Computed values

formula & system & functional & remark & largest depth attained by Ne along the inward normal from the uppermost host atom (negative above it) [Å] & closest approach d$_{min}$ of the incident particle to any Cl atom [Å] & closest approach d$_{min}$ of the incident particle to any Ge atom [Å] & closest approach d$_{min}$ of the incident particle to any Si atom [Å] & maximum Si recoil energy in the slab [eV] & maximum Ge recoil energy in the slab [eV] \\
\hline
Cl:Si$_{0.5}$Ge$_{0.5}$(100)-2×1 with one terminal Cl on each of the two atoms of every dimer & one impact of a neutral 25 eV Ne atom, normal incidence at 0 K, aimed 0.1 Å off the highest Si, the path missing an Cl 1.9 Å above the top by 0.64 Å and a top-level Si by 0.10 Å & r2SCAN molecular dynamics & one trajectory, not a mean & -2.49 & 1.37 & 2.69 & 2.74 & 2.63 & 1.47 \\